Computed values

Q: What does G0W0@ωB97X-D3(BJ)//ωB97X-D3(BJ) give for gaseous Zn(dmae)2 (name: bis(2-dimethylaminoethoxo)zinc) (remark: not checked against measurements)?
A: The binding energy of occupied level 26 (counted from the highest, with levels of like energy grouped) is 20.9 eV, the binding energy of occupied level 27 (counted from the highest, with levels of like energy grouped) is 23.4 eV, the binding energy of occupied level 28 (counted from the highest, with levels of like energy grouped) is 23.6 eV, the binding energy of occupied level 29 (counted from the highest, with levels of like energy grouped) is 28.5 eV and the binding energy of occupied level 30 (counted from the highest, with levels of like energy grouped) is 29.3 eV.